| Compound | Symmetry | System | Method | Largest atomic spin magnetic moment [μB] |
|---|---|---|---|---|
| triclinic SnCoCl5F | P1, #1 | at 2 GPa | PBEsol | 2.417 |